First-principles data

We ran GGA-PBEsol on an atomically thin sheet of MoReSe4 (remark: doubtful: it includes the strain energy of another functional's geometry) and found that its E_form is -0.41 eV per atom. We ran DFT-LDA on HfVSe4 in Cmmm, #65 and found that its magnetic moment per atom is 0.17 μB per atom. When Ag2CoAl in P3m1 (at 2.5 GPa) is calculated with LDA (VWN), the near-Fermi-level density of states (DOS, window half-width ≈ 0.2 eV) is 0.694 states/eV per atom, the mean carrier speed at the Fermi energy is 3.704 10⁵ m/s, the degree of spin polarisation around EF is -39.68 % and the max. atomic spin moment ms is 1.107 Bohr magnetons. We ran GGA-PBEsol on RuCoIr2Si8 in P4mm, #99 and found that its near-Fermi-level density of states (DOS, window half-width ≈ 0.4 eV) is 0.406 states/eV per atom. We ran GGA-PBEsol on In2TeS in R-3m, #166 and found that its volume is 25.4 Å³ per atom. We ran HSE03 on TiSe2O6 in P2_1/c, #14 (-1.5% (100) biaxial strain) and found that its calculated lowest direct bandgap is 3.759 eV. When ScInN2 in Pmm2, #25 is calculated with MACE-MPA-0 (machine-learned potential), the min. optical phonon freq. at Γ (imag. as negative) is 84.02 cm⁻¹. When AlBN2 in Pmc2_1, #26 (+3% uniaxial strain parallel to [100]) is calculated with GGA-PBEsol, the E_strained − E_unstrained is 9.496 meV/atom and the applied uniaxial stress (σ > 0 for tension) is 12.42 GPa.